Computed values

An Al atom (in a molecule with no bond to the surface; bonded to 3 H and N) of intact adsorbed AlH3(NMe3) on α-cristobalite SiO$_{2}$ (101) with silanol number α$_{OH}$ = 4.9 nm⁻² (single silanols) (at a coverage of 0.61/nm²) was studied in r²SCAN ΔSCF on r²SCAN+rVV10 geometries (remark: not checked against measurements), where its core-level Al 2p3/2 binding-energy shift (relative to Al bonded to 3 H and N in gaseous AlH3(NMe3)) equals 0.84 eV, its initial-state part of the Al 2p3/2 shift (relative to Al bonded to 3 H and N in gaseous AlH3(NMe3)) equals 1.56 eV and its final-state (screening) part of the Al 2p3/2 shift (relative to Al bonded to 3 H and N in gaseous AlH3(NMe3)) equals -0.72 eV.